crystal, space group, system, functional, remark, result
ordered In0.5Ga0.5S, #160, -, PET-MAD-S 1.6+D3(BJ) (machine-learned potential), -, shear modulus (Hill average) 20.27 GPa; Young's modulus (Hill average) 51.22 GPa; elastic constant C11 96.89 GPa; elastic constant C12 31.24 GPa; elastic constant C13 13.14 GPa; elastic constant C33 45.34 GPa
SnCSi6, P-42m, -, GGA-PBE, doubtful, shear modulus (Hill average) 45.63 GPa; Young's modulus (Hill average) 117.1 GPa; elastic constant C11 143.9 GPa; elastic constant C12 70.83 GPa; elastic constant C13 61.13 GPa; elastic constant C33 139.0 GPa
PbYGaO4, #107, -, MACE-MPA-0+D3(BJ) (machine-learned potential), -, shear modulus (Hill average) 63.49 GPa; Young's modulus (Hill average) 165.1 GPa; elastic constant C11 231.5 GPa; elastic constant C12 92.20 GPa; elastic constant C13 114.4 GPa; elastic constant C33 153.4 GPa
InGa3Se2S2, #156, -, PET-OMAD-S+D3(BJ) (machine-learned potential), -, shear modulus (Hill average) 20.88 GPa; Young's modulus (Hill average) 53.22 GPa; elastic constant C11 92.11 GPa; elastic constant C12 31.76 GPa; elastic constant C13 14.95 GPa; elastic constant C33 59.73 GPa
SnI4, #215, -, r²SCAN+D3(BJ), -, shear modulus (Hill average) 3.55 GPa; Young's modulus (Hill average) 8.70 GPa; elastic constant C11 9.01 GPa; elastic constant C12 3.37 GPa; elastic constant C44 4.14 GPa
GeSi5C6, P3m1, on the lattice of SnSi5C6, PET-OMAD-S+D3(BJ) (machine-learned potential), -, shear modulus (Hill average) 162.1 GPa; Young's modulus (Hill average) 369.0 GPa; elastic constant C11 408.2 GPa; elastic constant C12 77.08 GPa; elastic constant C13 30.36 GPa; elastic constant C33 439.1 GPa
HfTa3C4, #12, -, PET-OMat-S (machine-learned potential), -, shear modulus (Hill average) 186.8 GPa; Young's modulus (Hill average) 461.6 GPa; Poisson's ratio (Hill average) 0.235; longitudinal speed of sound in a polycrystal 6.236 km/s; transverse speed of sound in a polycrystal 3.668 km/s; elastic Debye temperature 536.2 K
Mg2ZrO4, Fd-3m, -, MACE-MPA-0 (machine-learned potential), -, shear modulus (Hill average) 53.04 GPa; Young's modulus (Hill average) 140.2 GPa; elastic constant C11 182.5 GPa; elastic constant C12 105.3 GPa; elastic constant C44 65.64 GPa; Poisson's ratio (Hill average) 0.322
cubic PbMoO3, -, -, SevenNet-l3i5 (machine-learned potential), -, shear modulus (Hill average) 29.80 GPa; Young's modulus (Hill average) 84.08 GPa; elastic constant C11 203.1 GPa; elastic constant C12 134.6 GPa; elastic constant C44 27.14 GPa; Poisson's ratio (Hill average) 0.411
Zr2NiAuIn, #65, -, PET-OMat-S (machine-learned potential), -, shear modulus (Hill average) 50.34 GPa; Young's modulus (Hill average) 132.7 GPa
LuAgF4, #166, -, SevenNet-0 (machine-learned potential), -, shear modulus (Hill average) 20.03 GPa; Young's modulus (Hill average) 54.88 GPa; elastic constant C11 124.9 GPa; elastic constant C12 65.76 GPa; elastic constant C13 44.87 GPa; elastic constant C33 90.08 GPa
Co3Ni2Si10, R-3m, -, MACE-MPA-0 (machine-learned potential), -, shear modulus (Hill average) 64.21 GPa; Young's modulus (Hill average) 172.5 GPa; elastic constant C11 288.5 GPa; elastic constant C12 140.8 GPa; elastic constant C13 122.4 GPa; elastic constant C33 303.8 GPa
ordered CoGe0.25Si0.75, #4, -, PET-OMat-S (machine-learned potential), -, shear modulus (Hill average) 80.51 GPa; Young's modulus (Hill average) 209.5 GPa; Poisson's ratio (Hill average) 0.301; longitudinal speed of sound in a polycrystal 6.493 km/s; transverse speed of sound in a polycrystal 3.465 km/s; elastic Debye temperature 501.2 K
Cd2In3GaO8, #166, -, MACE-MPA-0 (machine-learned potential), -, shear modulus (Hill average) 46.41 GPa; Young's modulus (Hill average) 124.5 GPa; elastic constant C11 210.0 GPa; elastic constant C12 105.3 GPa; elastic constant C13 86.21 GPa; elastic constant C33 207.0 GPa
ordered Cd0.8Hg0.2Se, #186, -, Stillinger-Weber (force field), -, shear modulus (Hill average) 28.40 GPa; Young's modulus (Hill average) 72.32 GPa; energy relative to the P3m1 order with 20% unlike pairs -0.002 meV/atom; Poisson's ratio (Hill average) 0.273; longitudinal speed of sound in a polycrystal 3.817 km/s; transverse speed of sound in a polycrystal 2.132 km/s
MoB4, #71, -, PET-OMat-S (machine-learned potential), -, shear modulus (Hill average) 222.0 GPa; Young's modulus (Hill average) 513.1 GPa